Computed values

Within optB88-vdW//rev-vdW-DF2, the reaction Ti(N(CH3)2)4(g) + 3 Al(CH3)3(g) + 5/2 H2(g) → Al3Ti(s) + 4 CH3NCH2(g) + 9 CH4(g) (remark: this method missed its lab check, putting depositions too far uphill) is found to have a ΔE_rxn (electronic) of -0.35 eV, a Gibbs free energy of reaction at 200 °C and 1 bar partial pressure of each gas of -3.59 eV, a Gibbs free energy of reaction at 300 °C and 1 bar partial pressure of each gas of -4.28 eV and a Gibbs free energy of reaction at 400 °C and 1 bar partial pressure of each gas of -4.95 eV.